- Bi3VNbO9 [P21, No. 4]: PBE+U formation energy per atom -2.22 eV per atom
- InGaPAs [Cm, No. 8]: LDA formation energy per atom -0.28 eV per atom
- Nb2HfN3 [C2/m, No. 12]: GGA-PBE formation energy per atom -1.36 eV per atom
- NbAl5 [R-3c, No. 167]: MACE-MPA-0 (machine-learned potential) formation energy per atom -0.27 eV per atom
- HfTaC2 [R-3m, No. 166]: LDA (remark: doubtful: it includes the strain energy of another functional's geometry) formation energy per atom -0.88 eV per atom
- Mg3S2Se [Cm, No. 8]: vdW-DF2 formation energy per atom -1.69 eV per atom
- Sn3P4 [P63/m, No. 176]: GGA-PBE formation energy per atom 0.24 eV per atom
- HfVN2 [P-6m2, No. 187]: GGA-PBE formation energy per atom -1.18 eV per atom
- MgHgS2 [R3m, No. 160]: GGA-PBE formation energy per atom -0.76 eV per atom
- NbRh6Ge6 [P6/mmm, No. 191]: r²SCAN (remark: doubtful: it includes the strain energy of another functional's geometry) formation energy per atom -0.37 eV per atom
- Y2Sc4InN7 [I4mm, No. 107]: vdW-DF2 (remark: doubtful: it includes the strain energy of another functional's geometry) formation energy per atom -1.73 eV per atom
- CsMnTlF6 [Imma, No. 74]: PBE+U formation energy per atom -2.66 eV per atom
- Al4N2PAs [Imm2, No. 44]: PBE+D3(BJ) formation energy per atom 0.30 eV per atom
- MgCdZn3O5 [R3m, No. 160]: GGA-PBE formation energy per atom -1.54 eV per atom
- InGa2Sb3 [C2221, No. 20]: GGA-PBE (remark: doubtful: it includes the strain energy of another functional's geometry) formation energy per atom -0.14 eV per atom
- AlPTe4 [I222, No. 23]: PBE+D3(BJ) formation energy per atom 0.03 eV per atom